Computed values

mBEEF run on β-ZrSi [Cmcm], Zn substituting for Si, 1 in 12 (remark: doubtful: it includes the strain energy of another functional's geometry) finished: substitution energy = 0.7 eV
vdW-DF3-opt2 run on In6NP4As [P3m1], Sn substituting for In (site 2 of 6), 1 in 18 (remark: doubtful: it includes the strain energy of another functional's geometry) finished: substitution energy = 0.5 eV